| formula | space group | system | functional | remark | result |
|---|---|---|---|---|---|
| Ru monomer at a close-packed step on Pd(100) | - | - | GGA-PBEsol | the adatom is metastable, as it's lower once it enters or rearranges the surface | nearest-neighbor Pd distance at the step foot 2.49 Å; QTAIM charge at the foot of the step 0.34 e; Hirshfeld spin moment, absolute value, at the step's foot 2.30 μB |
| gaseous Fe(C2Me2)(CO)4 | - | name: (2-butyne)tetracarbonyliron | binary-encounter-Bethe (BEB) theory on Hartree-Fock orbitals with an ωB97M-V threshold | not checked against measurements; its ionization threshold is unsure | 50 eV total electron ionisation (EI) cross-section 19.1 Å²; 70 eV total electron ionisation (EI) cross-section 21.5 Å²; 100 eV total electron ionisation (EI) cross-section 22.0 Å²; 200 eV total electron ionisation (EI) cross-section 18.8 Å²; 500 eV total electron ionisation (EI) cross-section 11.8 Å²; 1000 eV total electron ionisation (EI) cross-section 7.38 Å² |
| Mo(110)-(2×1)-O with O in threefold hollows at half-monolayer coverage | - | band of the antisymmetric N-H stretch of NH2 bonded to Mo and N (one mode per cell) at the reacting site after the step N2H4 → NHNH2* + H* (N2H4 dissociates at a bond to H), computational cell 1.1 nm² in area | GGA-PBEsol | the product may have lower forms | avg. bond length (stretching bonds) 1.032 Å |
| Co in place of Ni at the Σ = 9 (221) symmetric tilt grain boundary (tilt axis [1-10]) in CsCl-type NiAl | - | one solute per 0.74 nm² of boundary area | GGA-PBEsol | not checked against measurements | segregation energy at the most stable site, relative to a substitutional site in bulk NiAl (negative = favorable segregation) 0.07 eV |
| Cl substituting for Si at the coincidence interface of tetragonal MoSi2(110) with N-terminated wurtzite AlN(000-1) | - | one solute atom per 0.71 nm², matched at 4:9 surface cells, rotated by 0.1°, AlN strained by -2.8% and -3.1% | r²SCAN | not checked against measurements; an idealized interface, with no sites tried inside the AlN | segregation energy at the most stable site, relative to a substitutional site in bulk MoSi2 (negative = favorable segregation) -2.91 eV |
| SiO2 on Si3N4 | - | N atom (bonded to 1 H at 1.01 Å and 2 Si at 1.71 to 1.75 Å; 5.1 Å from the defect's centre; 2.9 Å into the amorphous Si3N4 from the other interface) at an N vacancy (charge -1; 5.8 Å into the amorphous Si3N4 from the interface) in a stack | r2SCAN ΔSCF on HSE06 geometries | atoms' shifts narrowly missed their lab check; one small model of the interface; a lower structure may be missing | N 1s core-electron binding energy shift (ΔCEBE), zeroed at the interior average of the amorphous Si3N4 film without the defect 0.24 eV |
| a-GaZnO (Ga:Zn = 2:1) | - | O atom (bonded to 3 Ga; 3.81 Å from the defect) at interstitial H (charge -1; as H on metal; nearest metals Zn at 1.7 Å, Ga at 1.7 Å, Ga at 3.2 Å, Ga at 3.3 Å and Ga at 3.4 Å) | HSE06 on r2SCAN geometries | such values missed their lab check; a learned potential made the glass; usually not the lowest form at this charge; includes a lasting rearrangement of the glass | ¹⁷O C_Q 6.89 MHz |
| Cl/Si(111), coverage 10.4 Cl nm⁻², adsorbed on the clean 2×2 adatom/rest-atom reconstruction | - | reaction Cl(g) → Cl(surface), periodic surface cell, 1.53 nm² in area | rev-vdW-DF2//r2SCAN+rVV10 | r2SCAN+rVV10 missed its lab check on metals; a rebuilt layer, which a real surface needn't reach | mean reaction energy between zero coverage and this coverage -3.73 eV |
| magnesium oxide | - | substitutional platinum impurity at the magnesium site (Pt_Mg), charge +1, spin 1/2, about D4h symmetry, nucleus: Mg with 6 O at 2.07 to 2.18 Å, 4.24 Å from the atom with the most spin, mean of 4 alike | HSE | - | ²⁵Mg nuclear quadrupole coupling constant 4.47 MHz; ηQ 0.07; site spin magnetisation (Voronoi-cell integration) 0.001 electrons |
| OH(ads) on F-precovered Ir(211) with an F areal density of 14.6 × 10^14 cm⁻² | - | slab area 1.09 × 10⁻¹⁴ cm² per cell | rev-vdW-DF2 | the layer rearranges into a higher form than its reference, and a lower one may exist; the layer has a lower arrangement that the search missed | q_Bader(ads) -0.25 e; change in surface work function after adsorption -0.21 eV; maximum harmonic vibrational wavenumber of the adsorbate 3096 cm^-1 |
| otherwise hydrogen-terminated Ge(001) 2x1 surface | - | reaction GaCl3(g) → GaCl2* + Cl* (dissociative adsorption; GaCl2 goes to the Sn atom and Cl to the Ge atom) at the two atoms of one dimer (bare Ge and bare Sn), slab model with a 2.56 nm² lateral cell | r2SCAN+rVV10 | - | zero-point energy correction to the adsorption energy before reaction 0.03 eV |
| alpha-alumina | #167 | substitutional zinc impurity at the aluminum site neighboring a substitutional silicon impurity at the aluminum site (Zn_Al–Si_Al), charge 0, atom: Zn with 6 O at 1.91 to 2.25 Å, part of the defect | r2SCAN ΔSCF | such values missed their lab check, which had only other elements | Zn 2p XPS chemical shift vs. Zn on the Al site (q = -1) 0.61 eV; initial-state component of the Zn 2p XPS chemical shift, referenced to zinc substituting for aluminum in the -1 charge state 0.66 eV; final-state contribution to the Zn 2p core-level shift relative to Zn on the Al site in charge state -1 -0.05 eV |
| gallium nitride | - | missing gallium atom neighboring a substitutional zinc impurity at the gallium site (v_Ga–Zn_Ga), charge -1, spin 3/2, about C1 symmetry, nucleus: N with 2 Ga at 1.90 Å and 1 Zn at 1.97 Å, with the most spin | HSE | - | p contribution to the site's PAW-sphere spin magnetisation 0.537 electrons |
| gas-phase ion-pair formation e⁻ + Hf(OMe)4(py) → Hf(OMe)3(py)⁺ + OCH3⁻ + e⁻ | - | py: pyridine | PBE0-D3(BJ)//ωB97X-D3(BJ) | not checked against measurements | thermodynamic energy threshold E_thr at 0 K 7.26 eV |
| zinc-blende GaP | F-43m | Ti on Ga's site, charge 0, spin 1/2, about D2 symmetry, nucleus: P with 4 Ga at 2.36 Å, 5.95 Å from the atom with the most spin, mean of 4 alike | HSE | the isotropic part lacks core polarization | ³¹P isotropic hyperfine interaction a_iso 1.88 MHz; b(³¹P) (A∥ = a + 2b) 0.21 MHz |
| surface decomposition of HCO* to CH* + O* on the Si termination of Mo5Si3(110) | - | - | r2SCAN+rVV10//rev-vdW-DF2 | not checked against measurements | ΔEr (each adsorbed species calculated separately) -1.59 eV |
| amorphous InGaZnO4 with a low mass density of 4.75 g cm⁻³ | - | O atom (bonded to 1 In, 1 Ga and 1 Zn; 3.92 Å from the defect) at interstitial H (charge +1; as a hydroxyl; nearest metals Ga at 2.4 Å, Zn at 2.6 Å, In at 2.7 Å, Ga at 3.2 Å and Zn at 3.3 Å) | LAK on r2SCAN geometries | such values missed their lab check; a learned potential made the glass; includes a lasting rearrangement of the glass | ¹⁷O C_Q 5.09 MHz |
| the aqueous cleavage of the W-O bond of WO2(OH)-OWO2OH (a cluster model of WO3) by OH⁻ | - | 6 further explicit waters, etchant at 1 mol/L, hydrolysis | ωB97M-V/SMD//B3LYP-D4 | this method missed its lab check; the metal has fewer neighbors than in many solids, so may react far more easily than its film; the metal may hold too few waters; ωB97M-V's barriers on metals are below measured ones; forms with a further bridge, which can be much lower, were left out | gas-phase electronic energy term in the Gibbs free energy barrier ΔG‡ at 25 °C 64.5 kJ/mol; continuum solvation contribution to ΔG‡ at 25 °C -24.0 kJ/mol; ΔZPE term of the free-energy barrier ΔG‡ at 25 °C -4.2 kJ/mol; ΔH_therm contribution to ΔG‡(25 °C) -0.8 kJ/mol; −TΔS‡ at 25 °C 1.2 kJ/mol |
| polar Pca2₁ phase of Hf0.5Zr0.5O2 with 3.12 cat.% Mg and 6.25 cat.% Ta | - | relaxed lattice parameters and positions (zero stress), one Zr15Hf14Ta2MgO64 SQS, no configurational averaging | r2SCAN+rVV10 | - | mean strain-clamped static permittivity, electronic plus ionic 23.3; εaa(0) at fixed strain, a being the long axis 20.4; strain-clamped static dielectric constant εbb 25.3; ε33^S (static, polar axis c) 24.3 |
| near-interface V_O–H complex for SiO2 on Si0.75Ge0.25(110) pseudomorphically strained to Si | - | 0.3 Å deep in a-SiO2, measured from interface 1 | TASK | one site in one model; shallow levels aren't counted | equilibrium charge state with EF = E_VBM of Si0.75Ge0.25 1 e; q (EF at Si0.75Ge0.25 CBM) -1 e |
| cleavage of the Si–O bond in Si(CH3)(OH)2-OSiH3, a molecular model of low-k organosilicate glass, by aqueous H3PO4 | - | 1 M etchant, 6 more waters treated explicitly, associative channel | ωB97M-V/C-PCM//B3LYP-D4 | this method missed its lab check | reactant-complex free energy at 25 °C, referenced to the free reactants 14.4 kJ/mol; Gibbs free energy of the first transition state (Si-O bond formation and 2 H transfers) relative to the separated reactants at 25 °C 76.2 kJ/mol; Gibbs free energy of TS2 (Si–O bond cleavage) relative to the separated reactants at 25 °C 73.9 kJ/mol; free energy of the product complex with respect to the isolated reactants at 25 °C 31.5 kJ/mol |
| amorphous In-Ga oxide (In:Ga = 1:2) | - | O atom (neighbours Ga at 1.84 Å (which has 4 O), In at 2.02 Å (4 O), In at 2.25 Å (4 O); 3.62 Å from the defect) at an O vacancy holding one H (charge -1; as H on metal; the missing O was bonded to 1 In and 2 Ga; nearest metals Ga at 1.6 Å, In at 1.7 Å, Ga at 2.1 Å, Ga at 3.2 Å and Ga at 3.8 Å) | LAK on r2SCAN geometries | such values missed their lab check; a learned potential made the glass; metals trap two of the electrons, and in HSE06 such forms are almost never as stable as charge +1 | ¹⁷O C_Q 5.56 MHz; asymmetry parameter η of the electric field gradient tensor 0.58 |
| monoclinic zirconia | - | substitutional silicon impurity at the zirconium site neighboring a substitutional fluorine impurity at the oxygen site (Si_Zr–F_O), charge 0, spin 1/2, on the O site with 4 Zr at a mean 2.21 Å, about C1 symmetry, nucleus: O with 3 Zr at 2.07 to 2.15 Å, 2.85 Å from the atom with the most spin | PBEsol on HSE06 geometries | this charge is never the stable one | ¹⁷O hyperfine coupling (Axx + Ayy + Azz)/3 -24.3 MHz; ¹⁷O dipolar hyperfine coupling T (A∥ = a_iso + 2T) -2.37 MHz; electric quadrupole interaction constant eQV_zz/h of O-17 -1.08 MHz; site spin magnetisation (Voronoi-cell integration) 0.034 electrons |
| nickel at the coincidence-lattice interface of iridium (111) with the aluminum-terminated (0001) face of α-phase Al2O3 | - | one impurity atom per 0.77 nm², near-coincidence match of 3:1 surface cells, in-plane rotation 30°, misfit accommodated by straining Al2O3 -1.1% and -1.1% | GGA-PBEsol | the same calculation in r2SCAN missed its lab check; an idealized interface, with no sites tried inside the Al2O3; the cell's two interfaces act on each other across the thin layer | solute-induced change in the work of separation per solute atom in the Rice-Wang model, solute on the Ir side after fracture (negative = embrittling) 0.07 eV |